Calculated properties

* am-InGaZnO4, O atom (bonded to 1 Ga and 3 Zn; 3.02 Å from the defect) at an O vacancy holding one H (charge -1; as H on metal; the missing O was bonded to 1 Ga and 2 Zn; nearest metals Ga at 1.7 Å, Zn at 1.9 Å, Zn at 2.1 Å, Ga at 3.2 Å and Ga at 3.6 Å): DFT (r2SCAN) (remark: not checked against measurements; a learned potential made the glass; it may ionize in a larger cell; metals trap two of the electrons, and in HSE06 such forms are almost never as stable as charge +1; without the cell's charged background, about 0.2 eV higher per unit of positive charge; with the core hole its sign may differ) initial-state contribution to the O 1s binding energy shift from the average over O atoms in the defect-free film 0.24 eV, ΔEB(O 1s, initial state) with respect to the same site in the defect-free cell -0.10 eV
* amorphous In-Zn oxide (In:Zn = 1:5), O atom (bonded to 4 Zn; 3.52 Å from the defect) at an O vacancy (charge +2; the missing O was bonded to 4 Zn; nearest metals Zn at 2.0 Å, Zn at 2.4 Å, Zn at 2.4 Å, Zn at 2.5 Å and Zn at 3.2 Å): DFT (r2SCAN) (remark: not checked against measurements; a learned potential made the glass; includes a lasting rearrangement of the glass; without the cell's charged background, about 0.2 eV higher per unit of positive charge; with the core hole its sign may differ) initial-state contribution to the O 1s binding energy shift from the average over O atoms in the defect-free film 0.22 eV, ΔEB(O 1s, initial state) with respect to the same site in the defect-free cell 0.23 eV
* amorphous In-Ga oxide (In:Ga = 1:5), O atom (bonded to 3 Ga; 2.70 Å from the defect) at interstitial H (charge -1; as H on metal; nearest metals Ga at 1.5 Å, Ga at 2.5 Å, In at 2.5 Å, Ga at 3.0 Å and Ga at 3.2 Å): DFT (r2SCAN) (remark: not checked against measurements; a learned potential made the glass; usually not the lowest form at this charge; includes a lasting rearrangement of the glass; without the cell's charged background, about 0.2 eV higher per unit of positive charge; with the core hole its sign may differ) initial-state contribution to the O 1s binding energy shift from the average over O atoms in the defect-free film -0.19 eV, ΔEB(O 1s, initial state) with respect to the same site in the defect-free cell 0.10 eV
* a-InZnO (In:Zn = 1:1), O atom (bonded to 3 In; to 3 In and 1 Zn without the defect; 2.93 Å from the defect) at interstitial H (charge +1; as a hydroxyl; nearest metals Zn at 2.4 Å, In at 2.5 Å, Zn at 2.6 Å, In at 2.6 Å and In at 2.7 Å): DFT (r2SCAN) (remark: not checked against measurements; a learned potential made the glass; without the cell's charged background, about 0.2 eV higher per unit of positive charge; with the core hole its sign may differ) initial-state contribution to the O 1s binding energy shift from the average over O atoms in the defect-free film -0.10 eV, ΔEB(O 1s, initial state) with respect to the same site in the defect-free cell -0.42 eV